Within r²SCAN on HSE06 geometries, a vacancy on the indium sublattice next to magnesium incorporated on the indium sublattice in bixbyite In2O3 (q = -1, S = 1/2, 6-fold and 6-fold coordinated In sites with mean O–In distances of 2.18 and 2.19 Å, approximate C1 symmetry) is found to have a total spin population on the In atoms of -0.01 electrons, a total spin population on the Mg atoms of 0.00 electrons and a total spin population on the O atoms of 1.01 electrons.